| formula | case | theory | remark | E_B(Si 2p3/2) (adsorbate-free surface E_vac = 0, calibrated to one experimental line) [eV] | Si 2p3/2 BE shift from the substrate signal [eV] |
|---|---|---|---|---|---|
| H–Si(111) (one Si–H bond per top-layer atom) | surface Si atom (bonded to 3 Si, and to O of the adsorbate; level with the adsorbate-free surface's top heavy atom) beside reacted acetic acid (turned into C2H5O2 (with H from the slab, on Si)), coverage 0.87 per nm² | PBEsol ΔSCF on r2SCAN+rVV10 geometries | other products may be lower | 104.82 | 0.69 |